InCuSc$_{2}$O$_{4}$ (space group P$\bar{6}$m2, no. 187) by MACE-MPA-0 (machine-learned potential) (remark: without LO-TO splitting) → maximum zone-center phonon frequency (no LO-TO splitting) 697 cm⁻¹
GeS, sheet by MS2 → ionization potential (IP) 5.3 eV